Simulation summary

Task: estimate the transition-state theory on rev-vdW-DF2//r2SCAN+rVV10 result for the etch step (*N)SiF3 + HF(g) + NH3(g) → *NH + NH3(g) + SiF4(g) (HF breaking the last Si-N back bond, with NH3 as the proton's relay; once the site has reacted with 2 HF; the site also has a dative bond to *NH2) on amorphous Si3N4 with NH2 and NH surface densities of 4.3 and 4.3 nm⁻² (at the Si that starts bonded to F at 1.61, F at 1.61, F at 1.63, N at 1.73 and N at 2.15 Å, whose 1.73 Å bond breaks, 1.16 nm² cell) (remark: r2SCAN+rVV10 missed its lab check on barriers; a higher saddle may lie on the way; its edge-sharing tetrahedra may be unusually reactive; one patch of a glass that a learned potential made; one site of one small amorphous model; the surface is metastable, as it has a lower form).
Answer: log10 of the rate constant of crossing the barrier in s⁻¹ (from the adsorbed state, 25 °C) -6.3, log10 of the rate constant of crossing the barrier in s⁻¹ (from the adsorbed state, 250 °C) 1.4 and log10 of the rate constant of crossing the barrier in s⁻¹ (from the adsorbed state, 600 °C) 5.5

Task: estimate the r2SCAN on HSE06 geometries result for a C-on-O substitution (CO) in ordered Hf0.5Zr0.5O2 (Pc) (polar orthorhombic phase, Hf and Zr in alternate (001) planes, charge -1, spin 1/2, on the O site with 2 Hf and 2 Zr at a mean 2.19 Å, about C1 symmetry, nucleus: Zr with 6 O at 2.04 to 2.32 Å and 1 C at 2.19 Å, 2.19 Å from the atom with the most spin) (remark: this charge is never the stable one; the isotropic part is numerically unsure by about 3 MHz; the isotropic part lacks core polarization; in a test radical the isotropic part was over 25% off the all-electron value).
Answer: isotropic ⁹¹Zr hyperfine coupling a -39.2 MHz

Q: What does DFT-r2SCAN give for an ordered alloy with Sb on 1 of 8 N sites in AlN (P63mc) (wurtzite structure, neutral Al8N7Sb cell of symmetry P3m1, in tension along [0001], other stresses relaxed)?
A: The transverse strain (along [2-1-10], at 1% tensile strain) is -0.2 %, the transverse strain (along [2-1-10], at 2.5% tensile strain) is -0.4 %, the transverse strain (along [2-1-10], at 5% tensile strain) is -0.8 %, the transverse strain (along [2-1-10], at 7.5% tensile strain) is -1.2 %, the transverse strain (along [2-1-10], at 8.8% tensile strain) is -1.3 % and the transverse strain (along [2-1-10], at 9.4% tensile strain) is -1.4 %.

Task: estimate the ωB97M-V//ωB97X-D3(BJ) result for the gas-phase ligand exchange Cu(dmap)2 + AlH3 → CuH(dmap) + AlH2(dmap) (dmap: 1-dimethylamino-2-propoxide) (remark: not checked against measurements; the saddle lies below the separated products).
Answer: activation enthalpy at 298 K (from separated reactants, doublet path) -175.1 kJ/mol

Q: What does DFT-HSE06 give for N on O's site in HfSiO4 (I41/amd) (charge +3, spin 1, about C1 symmetry, nucleus: O with 1 Si at 1.63 Å and 2 Hf at 2.14 to 2.26 Å, 2.5 Å from the atom with the most spin) (remark: this charge is never the stable one; a lower, rearranged state exists)?
A: The principal ¹⁷O hyperfine value (smallest in size) is -4.06 MHz, the principal ¹⁷O hyperfine value (middle in size) is -4.10 MHz, the principal ¹⁷O hyperfine value (largest in size) is -19.0 MHz and the core-polarization part of the isotropic ¹⁷O hyperfine coupling is 3.81 MHz.

Task: estimate the r2SCAN+rVV10 result for an MFM capacitor of tetragonal (P4mm) BaTiO3 (001) with its Rh-terminated RhAl(001) top and bottom electrodes shorted (16 cation planes thick, ending in TiO2 below and BaO above, CsCl-type RhAl strained to fit the film, abrupt single-domain model, polarized toward the top interface, reached by spontaneous reversal from the opposite polarity, planes counted from the interface that the polarization points away from) (remark: not checked against measurements; the electrode is strained by up to 5.7%).
Answer: mean cation Bader charge in cation plane 1 2.17 e, mean cation Bader charge in cation plane 2 1.57 e, mean cation Bader charge in cation plane 3 2.28 e, mean cation Bader charge in cation plane 4 1.56 e, mean cation Bader charge in cation plane 5 2.29 e and mean cation Bader charge in cation plane 6 1.56 e

Task: estimate the ωB97X-D3(BJ) result for gaseous GeH2(OMe)2 (name: dimethoxygermane).
Answer: Hirshfeld charge on the Ge atom 0.48 e, Hirshfeld charge on each lone H on the central Ge -0.05 e and Hirshfeld charge on each methoxo ligand -0.19 e

Q: What does DD-PBE0 + transition-state theory with r2SCAN prefactors give for amorphous In2O3 containing an H_i defect (mean over samples) (remark: a learned potential made the glass; the activation energy is too high, to judge by measurements)?
A: The log10 of the defect's diffusivity in cm²/s (at 100 °C, Fermi level at the conduction band minimum, with trapping at charge -1) is -18.3, the log10 of the defect's diffusivity in cm²/s (at 200 °C, Fermi level at the conduction band minimum, with trapping at charge -1) is -14.8, the log10 of the defect's diffusivity in cm²/s (at 300 °C, Fermi level at the conduction band minimum, with trapping at charge -1) is -12.4 and the log10 of the defect's diffusivity in cm²/s (at 400 °C, Fermi level at the conduction band minimum, with trapping at charge -1) is -10.8.

Q: What does rev-vdW-DF2 give for adsorbed TiI4 on the silicon-terminated (111) surface of C54-phase TiSi2 already bearing 10.3 chlorine adatoms per square nanometer (1.36 nm² cell) (remark: this method missed its lab check on clean surfaces; the surface itself rearranges; the layer rearranges into a lower form than its reference; it may split as it lands; an adsorbed state may be short-lived; the layer has a lower arrangement that the search missed; may include a further rebuilding of the surface; it binds differently on the clean surface)?
A: The change in adsorption energy from the clean surface (positive if weaker) is 0.91 eV.

Q: What does RPBE give for L21 Pd2HfAl (remark: not checked against measurements; the lattice has imaginary phonons at 295 K in one or more functionals)?
A: The ballistic conductance per area (across the (001) plane) is 0.586 ×10¹⁵ S/m², the ballistic conductance per area (across the (110) plane) is 0.662 ×10¹⁵ S/m², the ballistic conductance per area (across the (111) plane) is 0.712 ×10¹⁵ S/m² and the ballistic conductance per area (mean over all planes) is 0.662 ×10¹⁵ S/m².

Q: What does r2SCAN with half a core hole give for an O atom (neighbours Zn at 1.89 Å (which has 4 O), Zn at 1.98 Å (4 O), In at 2.08 Å (6 O), In at 2.32 Å (6 O)) in amorphous In-Ga-Zn oxide (In:Ga:Zn = 5:1:3) (defect-free, quenched sample 3, 1 eV broadening, energy scale calibrated to ZnO's measured peak) (remark: such values missed their lab check; a learned potential made the glass)?
A: The onset of the O K-edge absorption (where the cross-section reaches 0.25 Mb) is 531.62 eV, the centroid of the O K-edge absorption (over 528 to 548 eV) is 538.99 eV, the peak energy of the O K-edge absorption (1st of 4 peaks) is 533.6 eV, the peak energy of the O K-edge absorption (2nd of 4 peaks) is 535.9 eV, the peak energy of the O K-edge absorption (3rd of 4 peaks) is 537.4 eV and the peak energy of the O K-edge absorption (4th of 4 peaks) is 539.7 eV.

Task: estimate the B2GP-PLYP-D3(BJ)//ωB97X-D3(BJ) result for the gas-phase dissociative electron attachment e⁻ + WCp(NO) → WCp⁻ + NO (remark: not checked against measurements; a ground state's spin is unsure; spin-contaminated).
Answer: thermochemical threshold energy at 0 K 2.97 eV

Task: estimate the rev-vdW-DF2 result for Cr(CO)6/Ru(0001), clean surface (coverage 0.99 per nm², intact) (remark: the same calculation in r2SCAN+rVV10 missed its lab check; at best metastable, as a reacted form is lower in r2SCAN+rVV10).
Answer: adsorption energy (negative if bound) -2.99 eV

Task: estimate the RPBE result for N at a vacancy trap site in Ni (Fm-3m) (ferromagnetic, vacancies in equilibrium, under 1 bar each of NH3 and H2, if no compound forms) (remark: not checked against measurements).
Answer: log10 of the solubility in N atoms per host atom (100 °C) -33.0, log10 of the solubility in N atoms per host atom (400 °C) -17.4 and log10 of the solubility in N atoms per host atom (800 °C) -10.0

Q: What does HSE06 at r2SCAN's lattice give for C in an interstitial position (C_i) in Si (charge -1, Cs symmetry, local vibrational mode: the highest of 2)?
A: The harmonic wavenumber (64-site cell, one k-point) is 1020 cm-1.

Q: What does transition-state theory on HSE06-D3(BJ)//r2SCAN+rVV10 give for the reaction O-H* + SiH3Cl → O-SiH3* + HCl on amorphous Si2N2O with 1.7 NH2, 3.4 OH and 3.4 NH per nm² (1.18 nm² cell, gas at 10 Pa) (remark: r2SCAN+rVV10 missed its lab check on sticking probabilities; its edge-sharing tetrahedra may be unusually reactive; one patch of a glass that a learned potential made; the slab has a lower form; with estimated vibrations)?
A: The Arrhenius activation energy of the reaction from the adsorbed state (250 °C) is 0.63 eV, the log10 of the rate constant of the reaction from the adsorbed state in s⁻¹ (250 °C) is 5.7, the log10 of the reverse rate constant in s⁻¹ (250 °C) is 6.7 and the log10 of the reaction probability per collision (250 °C) is -6.2.

Task: estimate the ωB97X-D3(BJ) result for gaseous ZrHF2⁻ (singlet, anion of: difluorohydridozirconium).
Answer: harmonic wavenumber (mode 1 of 6 in ascending order) 134 cm-1, harmonic wavenumber (mode 2 of 6 in ascending order) 174 cm-1, harmonic wavenumber (mode 3 of 6 in ascending order) 414 cm-1, harmonic wavenumber (mode 4 of 6 in ascending order) 554 cm-1, harmonic wavenumber (mode 5 of 6 in ascending order) 603 cm-1 and harmonic wavenumber (mode 6 of 6 in ascending order) 1443 cm-1

Q: What does HISS give for one absorbed water molecule (undissociated or split into a hydroxyl pair) in an amorphous oxide with cation ratio In:Ga:Zn = 2:1:3 (at a site beside a void where it rests at charge 0 as two hydroxyls, with O bonded to Zn at 1.92 Å, Zn at 2.01 Å, In at 2.25 Å, and O bonded to Zn at 1.92 Å, Zn at 2.06 Å, Zn at 2.20 Å) (remark: a learned potential made the glass; not checked against measurements, and a related check on crystals missed; one site in one model)?
A: The energy as two hydroxyls less that as the whole molecule is -0.41 eV.

Q: What does DFT-HSE06 give for an O vacancy with added F near the interface of orthorhombic Hf0.5Zr0.5O2(100) on amorphous SiO2 (0.3 Å into the orthorhombic Hf0.5Zr0.5O2 from interface 1) (remark: one site in one model; one charge is only metastable; this method missed its lab check)?
A: The transition level above valence band of orthorhombic Hf0.5Zr0.5O2 (+1/0) is 6.03 eV and the transition level above valence band of orthorhombic Hf0.5Zr0.5O2 (+1/-1) is 5.80 eV.

Task: estimate the DFT-r2SCAN result for 4H-SiC (space group P6₃mc) in which As replaces 6.25% of the C atoms (3.0×10²¹ cm⁻³) (periodic array of neutral dopants, site beside 4 Si (hexagonal), at the undoped r2SCAN lattice, a competing form, moved to the site beside 4 Si (quasi-cubic), site symmetry 3m) (remark: not checked against measurements).
Answer: energy relative to the preferred form with site symmetry 3m 0.10 eV, mean nearest-neighbor distance of As 2.191 Å, shortest nearest-neighbor distance of As 2.190 Å, longest nearest-neighbor distance of As 2.193 Å and displacement of As from the lattice site 0.02 Å

Task: estimate the scalar-relativistic r2SCAN result for the Zn–Sb pair (neutral atoms, isolated) (lowest electronic state found, positive if the Sb end is positive).
Answer: dipole moment (0.7 Å apart) -3.27 D, dipole moment (0.8 Å apart) -1.23 D, dipole moment (0.9 Å apart) -0.36 D, dipole moment (1 Å apart) -0.13 D, dipole moment (1.1 Å apart) -0.13 D and dipole moment (1.2 Å apart) 0.01 D

Task: estimate the r2SCAN+rVV10 result for 180° domain wall on (100) in ferroelectric orthorhombic Pca2_1 HfO2 with N substituted for O at the wall (with the tetragonal pattern kept and the polar layers in register, charge -1, defect at (0.25, 0.25, 0.25) of the non-polar parent's cell, 4-fold O site, one defect per 51 Å² of wall) (remark: not checked against measurements; uncorrected for its images' field, which can attract the wall).
Answer: size of its energy difference between the two domains 0.006 eV

Q: What does r2SCAN ΔSCF on r2SCAN+rVV10 geometries give for an O atom (in OH; bonded to H, and to Si and Co of the surface) of reacted CF3COOH (split into OH (on Co and Si) and C2F3O (on Co and Si)) on Si-terminated bare CoSi2(111) surface (outermost trilayer Si-Co-Si) (coverage 0.91 per nm²) (remark: not checked against measurements; other products may be lower)?
A: The core-level O 1s binding-energy shift (relative to O bonded to H and C in gaseous CF3COOH, after adding the adsorbate-free surface's work function) is -4.10 eV, the initial-state part of the O 1s shift (relative to O bonded to H and C in gaseous CF3COOH, after adding the adsorbate-free surface's work function) is -0.45 eV and the final-state (screening) part of the O 1s shift (relative to O bonded to H and C in gaseous CF3COOH, after adding the adsorbate-free surface's work function) is -3.65 eV.

Q: What does DFT-r2SCAN give for an O atom (bonded to 2 Ga and 1 Zn; 3.37 Å from the defect) at an O vacancy holding one H (charge +1; as H on metal; the missing O was bonded to 1 Ga and 3 Zn; nearest metals Ga at 1.8 Å, Zn at 1.9 Å, Zn at 2.9 Å, Zn at 3.1 Å and Ga at 3.3 Å) in amorphous InGaZnO4 quenched at 3 K/ps (remark: not checked against measurements; a learned potential made the glass; includes a lasting rearrangement of the glass; without the cell's charged background, about 0.2 eV higher per unit of positive charge; with the core hole its sign may differ)?
A: The initial-state O 1s binding-energy shift (relative to its element's mean in the defect-free film) is 0.68 eV and the initial-state O 1s binding-energy shift (relative to the same atom without the defect) is 0.19 eV.